First-principles data

At the HSE06 hybrid DFT level, orthorhombic In3Hg2ZnBa6 in Immm, #71 shows a formation energy of -0.44 eV atom⁻¹.
At the DFT (PBEsol) level, cubic InCu2Ce in Fm-3m, #225 shows a N(E) within ~0.4 eV of EF of 2.054 states/eV per atom.
According to mTASK, a neutral Ga antisite on the P site (Ga(P)) (site 6 of 6) in triclinic Al2Ga2P3As in P1, #1 (cell size N_atoms = 32) (remark: doubtful: the moment doesn't fit the electron count, so bands are partly filled on this k-mesh) has a net magnetic moment of the simulation cell (spin only) of 1.333 μ_B and a largest atomic spin magnetic moment of 0.286 μ_B.
According to DFT (PBEsol), the (11-20) surface of CdZn4Se4Te in R3m (8.2 Å film) has a surface energy of 0.27 J/m2.
At the r2SCAN meta-GGA level, a neutral C interstitial defect (C(i)) in hexagonal RuLa in P63/mmc, #194 (cell size N_atoms = 32) shows a max. displacement of host atoms of 0.180 angstrom.
At the SevenNet-l3i5 (machine-learned potential) level, triclinic Cd4Si3GeP4As4 in P1, #1 shows a polycrystalline shear wave velocity of 2.245 km/s and an elastic Debye temperature θD of 261.2 K.
At the PBEsol+DMFT level, a tetragonal Fe2ErSi2(100) slab in I4/mmm, #139 (slab thickness = 7.8 Å) shows a maximum long-time d-shell magnetic moment in the paramagnetic phase of 1.392 μ_B, a maximum instantaneous local moment of a d shell of 2.056 μ_B and a quasiparticle mass enhancement factor m*/mb of 2.607.
According to DFT (PBEsol), Sc4FeAl3 in P4/mmm has a volume per atom of 17.7 Å^3/atom.
According to r2SCAN meta-GGA, a neutral S vacancy in BaAg2GeS4 in I222 (32-atom cell, from the pure elements) has a formation energy of 2.00 eV.
According to DFT (PBEsol), substitutional In on the Ti site (In(Ti)) in tetragonal AgTi2 in I4/mmm, #139 (sublattice concentration 1/18) has an energy of substitution of -0.05 eV.
At the r²SCAN+D4 level, a neutral vacancy on the In sublattice (V(In)) in orthorhombic InCu2Ca in Pmma, #51 (cell size N_atoms = 32) shows a N(E) within ~0.4 eV of EF of 0.412 states/eV per atom.
At the DFT-LDA level, a neutral vacancy on the H sublattice (V(H)) in a sheet of LiH2N (cell size N_atoms = 48) shows an ionization potential (IP) of 4.46 eV.
At the r2SCAN meta-GGA level, hexagonal Ga3RhY3Si2 in P-62m, #189 shows a volume per atom of 19.1 Å^3/atom.
According to BLYP, a tetragonal Au2RhSc(100) slab in I-4m2, #119 (slab thickness = 6.1 Å) has a work function φ of 3.47 eV.
According to PET-OMAD-S (machine-learned potential), a neutral Ge-on-Si antisite in SnSiGe2 in P-4m2 (32-atom cell, from the pure elements) has a formation energy of -0.08 eV.
At the MGGAC level, a sheet of TeSe2 in R-3m (1 layer) shows an electron affinity χ of 4.96 eV.